When SnZnLiSbO₆ [Pnn2, No. 34] is calculated with DD-r²SCANH with spin-orbit coupling, the E_g^dir − E_g (DD-r2SCANH) is 0.05 eV.